{"compound": "B migration along the Si⁰–Si²⁺–O path at the Si(001)/SiO₂ interface (model B, entry 20, Si–Si bond length 2.36 Å, Si–O–Si bond angle 142°)", "method": "PET-MAD (a learned potential)", "reaction energy of the hop [eV]": -0.499, "migration energy barrier [eV]": 1.10}